SevenNet-0 (machine-learned potential) predicts that LuMnNiGe₂ (space group I4̄m2) has a highest zone-centre vibration of the computed cell of 264.4 cm⁻¹ and an energy of mixing from LuMn2Ge2 and LuNi2Ge2 in the I4/mmm structure of 4.289 meV/atom.
PBEsol predicts that CaBr2 (space group Fm-3m) has a highest zone-centre vibration of the computed cell of 200.7 cm⁻¹.
MACE-MPA-0 (machine-learned potential) predicts that Rb₃Au₂I (space group Immm) has a highest zone-centre vibration of the computed cell of 92.51 cm⁻¹.
LDA gives GeS2 (space group P42/mnm) a highest zone-centre vibration of the computed cell of 384.6 cm⁻¹.
PBEsol predicts that ordered Sn₀.₂Si₀.₇Ge₀.₁ (space group Cm) has a highest zone-centre vibration of the computed cell of 485.8 cm⁻¹ and an energy of mixing from SnSi4 and SnGe4 in the C2/m structure of 6.462 meV/atom.
PBEsol predicts that Cs₄PI (space group C2/m) (remark: doubtful: it relaxed to a cell whose proportions differ from the given one's by over 8%) has a highest zone-centre vibration of the computed cell of 178.0 cm⁻¹.
PBEsol predicts that ZnHgSe2 (space group Cmmm) has a highest zone-centre vibration of the computed cell of 216.4 cm⁻¹ and an energy of mixing from HgSe and ZnSe in the P42/mnm structure of 15.47 meV/atom.
r²SCAN predicts that Al2ZrO5 (space group Cmcm) has a highest zone-centre vibration of the computed cell of 857.0 cm⁻¹.
vdW-DF3-opt1 gives BaSrI2Cl2 (space group R3m) a highest zone-centre vibration of the computed cell of 150.6 cm⁻¹.
PET-OMat-S (machine-learned potential) gives NiPt₂Co (space group P4/mmm) a highest zone-centre vibration of the computed cell of 242.7 cm⁻¹.
r2SCAN+D3(BJ) predicts that bismuth telluride (space group Pnma) has a highest zone-centre vibration of the computed cell of 148.2 cm⁻¹.
vdW-DF2 gives ZnIn2SnN4 (space group Pmm2) a highest zone-centre vibration of the computed cell of 556.9 cm⁻¹.